Q: What does r²SCAN give for CoNiSi4 in P4/mmm?
A: The theoretical electronic band gap is 0.00 eV.

Task: estimate the r²SCAN+U+V (U and V by linear response) result for Mn2CrCl6 in Pnnm (element: Cr).
Answer: maximum atomic moment m_max within r²SCAN+U+V 4.51 μB